amorphous In-Ga oxide (In:Ga = 1:2), O atom (bonded to 2 In and 1 Ga; 2.89 Å from the defect) at an O vacancy holding two H (charge +2; as one H on metal and a hydroxyl; the missing O was bonded to 3 Ga; nearest metals Ga at 1.8 Å, Ga at 2.3 Å, Ga at 2.7 Å, Ga at 3.0 Å and Ga at 3.0 Å); r2SCAN meta-GGA (remark: such values missed their lab check; a learned potential made the glass; the sign means little, as η is near 1); nuclear quadrupole coupling constant C_Q of ¹⁷O 4.56 MHz; asymmetry parameter of the nuclear quadrupole interaction 0.93
amorphous InZnO_x (In/Zn = 2/1), O atom (bonded to 4 In; 3.51 Å from the defect) at an O vacancy holding two H (charge +2; as one H on metal and a hydroxyl; the missing O was bonded to 2 In and 2 Zn; nearest metals Zn at 2.2 Å, In at 2.2 Å, Zn at 2.3 Å, In at 2.6 Å and In at 2.9 Å); r2SCAN meta-GGA (remark: such values missed their lab check; a learned potential made the glass; includes a lasting rearrangement of the glass); nuclear quadrupole coupling constant C_Q of ¹⁷O 1.84 MHz; asymmetry parameter of the nuclear quadrupole interaction 0.72
amorphous GaZnO_x (Ga/Zn = 2/1), O atom (bonded to 2 Ga and 1 Zn; to 2 Ga and 2 Zn without the defect; 3.85 Å from the defect) at interstitial H (charge +1; as a hydroxyl; nearest metals Zn at 2.4 Å, Zn at 2.5 Å, Ga at 2.6 Å, Zn at 2.7 Å and Ga at 3.0 Å); HSE06 on r2SCAN geometries (remark: such values missed their lab check; a learned potential made the glass; includes a lasting rearrangement of the glass); nuclear quadrupole coupling constant C_Q of ¹⁷O 3.96 MHz
amorphous InGaO_x (In/Ga = 2/1), O atom (bonded to 2 In and 1 Ga; 2.98 Å from the defect) at an O vacancy holding one H (charge +1; as H on metal; the missing O was bonded to 1 In and 2 Ga; nearest metals Ga at 1.9 Å, Ga at 2.5 Å, In at 2.6 Å, In at 2.9 Å and Ga at 3.6 Å); r2SCAN meta-GGA (remark: such values missed their lab check; a learned potential made the glass); nuclear quadrupole coupling constant C_Q of ¹⁷O 4.14 MHz; asymmetry parameter of the nuclear quadrupole interaction 0.59
amorphous GaZnO_x (Ga/Zn = 5/1), O atom (bonded to 2 Ga and 1 Zn; 2.47 Å from the defect) at an O vacancy holding one H (charge -1; as H on metal; the missing O was bonded to 2 Ga and 1 Zn; nearest metals Ga at 1.6 Å, Ga at 1.6 Å, Zn at 2.3 Å, Ga at 2.9 Å and Ga at 3.1 Å); LAK on r2SCAN geometries (remark: such values missed their lab check; a learned potential made the glass; metals trap two of the electrons); nuclear quadrupole coupling constant C_Q of ¹⁷O 5.35 MHz
amorphous In-Ga oxide (In:Ga = 3:1), O atom (bonded to 2 In and 1 Ga; 2.25 Å from the defect) at an O vacancy holding one H (charge -1; as H on metal; the missing O was bonded to 3 In and 1 Ga; nearest metals In at 1.9 Å, In at 2.0 Å, Ga at 2.1 Å, In at 2.7 Å and Ga at 3.7 Å); LAK on r2SCAN geometries (remark: such values missed their lab check; a learned potential made the glass; it may ionize in a larger cell; metals trap two of the electrons, and in HSE06 such forms are almost never as stable as charge +1); nuclear quadrupole coupling constant C_Q of ¹⁷O 5.73 MHz
amorphous multicomponent oxide with In, Ga and Zn cations in a mole ratio of 3:1:2, O atom (bonded to 1 In and 2 Ga; 3.21 Å from the defect) at interstitial H (charge -1; as a hydroxyl; nearest metals Ga at 2.6 Å, In at 2.7 Å, In at 2.7 Å, Zn at 2.8 Å and Zn at 2.8 Å); r2SCAN meta-GGA (remark: such values missed their lab check; a learned potential made the glass; metals trap two of the electrons, and in HSE06 such forms are almost never as stable as charge +1; includes a lasting rearrangement of the glass); nuclear quadrupole coupling constant C_Q of ¹⁷O 5.51 MHz; asymmetry parameter of the nuclear quadrupole interaction 0.38
amorphous In-Ga-Zn oxide (In:Ga:Zn = 1:4:1), O atom (bonded to 1 In, 1 Ga and 1 Zn; 2.66 Å from the defect) at interstitial H (charge -1; as H on metal; nearest metals In at 1.8 Å, Ga at 2.2 Å, Ga at 2.5 Å, Ga at 2.7 Å and In at 2.8 Å); LAK on r2SCAN geometries (remark: such values missed their lab check; a learned potential made the glass; usually not the lowest form at this charge; includes a lasting rearrangement of the glass); nuclear quadrupole coupling constant C_Q of ¹⁷O 4.24 MHz
amorphous GaZnO_x (Ga/Zn = 1/5), O atom (bonded to 1 Ga and 3 Zn; 2.71 Å from the defect) at interstitial H (charge +1; as a hydroxyl; nearest metals Zn at 2.4 Å, Zn at 2.5 Å, Zn at 2.6 Å, Zn at 2.6 Å and Ga at 2.8 Å); HSE06 on r2SCAN geometries (remark: such values missed their lab check; a learned potential made the glass); nuclear quadrupole coupling constant C_Q of ¹⁷O 3.43 MHz
amorphous In-Ga-Zn oxide (In:Ga:Zn = 1:2:1), O atom (bonded to 1 Ga and 2 Zn; to 1 In, 1 Ga and 1 Zn without the defect; 3.05 Å from the defect) at an O vacancy (charge +2; the missing O was bonded to 1 In, 1 Ga and 1 Zn; nearest metals Ga at 1.9 Å, Zn at 2.1 Å, In at 3.0 Å, In at 3.1 Å and In at 3.4 Å); HSE06 on r2SCAN geometries (remark: such values missed their lab check; a learned potential made the glass; the structure isn't a minimum in HSE06; includes a lasting rearrangement of the glass); nuclear quadrupole coupling constant C_Q of ¹⁷O 4.39 MHz
amorphous multicomponent oxide with In, Ga and Zn cations in a mole ratio of 3:2:1, O atom (bonded to 1 In and 2 Ga at 1.83 to 2.11 Å), pristine structure from quench run 6; r2SCAN meta-GGA (remark: such values missed their lab check; a learned potential made the glass); nuclear quadrupole coupling constant C_Q of ¹⁷O 4.90 MHz; asymmetry parameter of the nuclear quadrupole interaction 0.42
amorphous InZnO_x (In/Zn = 1/2), O atom (neighbours Zn at 1.89 Å (which has 4 O), Zn at 1.93 Å (3 O), Zn at 2.00 Å (4 O), Zn at 2.24 Å (4 O); 2.97 Å from the defect) at an O vacancy holding one H (charge +1; as H on metal; the missing O was bonded to 4 Zn; nearest metals Zn at 1.9 Å, Zn at 1.9 Å, Zn at 2.4 Å, Zn at 3.1 Å and Zn at 3.2 Å); r2SCAN meta-GGA (remark: such values missed their lab check; a learned potential made the glass; the sign means little, as η is near 1); nuclear quadrupole coupling constant C_Q of ¹⁷O 3.66 MHz; asymmetry parameter of the nuclear quadrupole interaction 0.97
amorphous InGaO_x (In/Ga = 1/5), O atom (bonded to 1 In and 2 Ga; 3.03 Å from the defect) at an O vacancy holding one H (charge -1; as H on metal; the missing O was bonded to 1 In and 2 Ga; nearest metals Ga at 1.3 Å, Ga at 2.0 Å, In at 2.2 Å, Ga at 3.5 Å and Ga at 3.6 Å); r2SCAN meta-GGA (remark: such values missed their lab check; a learned potential made the glass; metals trap two of the electrons, and in HSE06 such forms are almost never as stable as charge +1); nuclear quadrupole coupling constant C_Q of ¹⁷O 4.10 MHz; asymmetry parameter of the nuclear quadrupole interaction 0.83
amorphous multicomponent oxide with In, Ga and Zn cations in a mole ratio of 2:1:3, O atom (bonded to 3 In and 1 Zn; 3.17 Å from the defect) at an O vacancy (charge 0; the missing O was bonded to 1 In and 2 Zn; nearest metals Zn at 1.2 Å, In at 1.8 Å, Zn at 2.5 Å, Zn at 3.3 Å and Zn at 3.3 Å); HSE06 on r2SCAN geometries (remark: such values missed their lab check; a learned potential made the glass); nuclear quadrupole coupling constant C_Q of ¹⁷O -3.75 MHz
amorphous-phase Ga₂O₃, O atom (bonded to 3 Ga; 3.51 Å from the defect) at interstitial H (charge -1; as H on metal; nearest metals Ga at 1.7 Å, Ga at 1.8 Å, Ga at 2.6 Å, Ga at 2.9 Å and Ga at 3.2 Å); LAK on r2SCAN geometries (remark: such values missed their lab check; a learned potential made the glass; usually not the lowest form at this charge); nuclear quadrupole coupling constant C_Q of ¹⁷O 6.01 MHz
amorphous InZnO_x (In/Zn = 5/1), O atom (bonded to 3 In and 1 Zn; 3.07 Å from the defect) at an O vacancy (charge +2; the missing O was bonded to 3 In; nearest metals In at 2.3 Å, In at 2.5 Å, In at 3.2 Å, In at 3.6 Å and In at 3.7 Å); HSE06 on r2SCAN geometries (remark: such values missed their lab check; a learned potential made the glass; includes a lasting rearrangement of the glass); nuclear quadrupole coupling constant C_Q of ¹⁷O 1.95 MHz